DFT results

## erbium metal (P6$_{3}$/mmc), (10$\bar{1}$1)-oriented surface, top layer Er, then Er
r2SCAN results
remark: 4f moments left out
local magnetic moment of the topmost Er atoms: 0.29 μ_B